4H-SiC (#186), C–F defect pair (C_Si–F_C), hexagonal (h) Si site and quasicubic (k) C site, spin moment 0 μB (q = +3) and 1 μB (q = +2), metastable at q = +3
functional: HISS
remark: such barriers missed their lab check, and real ones can be far lower
classical hole capture barrier at charge +2 from the configuration coordinate diagram: 0.23 eV
E_b (Marcus), hole capture, q = +2: 0.25 eV

HfO2 (#29), N replacing O (N_O), O site surrounded by 3 Hf atoms averaging 2.10 Å away, m_tot(q = +3) = 0 μB, m_tot(q = +2) = 1 μB
functional: r²SCAN
remark: it has rearranged away from the named sites; the carrier changes its orbital on the way; one vibration describes it poorly; from an extrapolated curve; such barriers missed their lab check, and real ones can be far lower
classical electron trapping barrier from configuration-coordinate potential energy curves, defect charge +3 before capture: 0.00 eV

β-Ga2O3 (#12), Be–vacancy defect pair (Be_Ga–Va_O), mean bond lengths 2.00 Å to the 6 O neighbours of the Ga site and 1.87 Å to the 3 Ga neighbours of the O site, net magnetization 1 μB at charge 0 and 0 μB at charge -1, metastable configuration of charge 0
functional: r²SCAN
remark: one charge is never the lowest (negative U); such barriers missed their lab check, and real ones can be far lower
classical electron trapping barrier from configuration-coordinate potential energy curves, defect charge 0 before capture: 0.01 eV
Marcus-theory energy barrier to electron capture, initial charge 0: 0.02 eV